(0001)-oriented wurtzite Al0.67Sc0.33N between shorted (110)-oriented molybdenum electrodes (8 cation planes thick, ordered alloy with zigzag chains of the rarer cation, bcc Mo strained to fit the film, abrupt single-domain model, at the interface that the polarization points away from) was studied in r2SCAN+rVV10 (remark: not checked against measurements), where its number of contacts per unit area between film Sc and electrode Mo atoms equals 15.7 per nm², its minimum distance between Sc in the film and Mo in the electrode equals 2.74 angstrom and its mean contact distance between the film's scandium and the electrode's molybdenum atoms equals 3.28 angstrom. a shorted Ga0.67Sc0.33N thin-film capacitor (wurtzite structure, (0001) orientation) with MoN(0001) electrodes terminated by molybdenum (8 cation planes thick, ordered alloy with zigzag chains of the rarer cation, NiAs-type MoN strained to fit the film, single domain, at the interface that the polarization points toward) was studied in r2SCAN+rVV10 (remark: not checked against measurements; an interface reacted; the film reconstructed here), where its number of contacts per unit area between film Sc and electrode Mo atoms equals 10.6 per nm², its minimum distance between Sc in the film and Mo in the electrode equals 2.94 angstrom and its mean contact distance between the film's scandium and the electrode's molybdenum atoms equals 3.23 angstrom.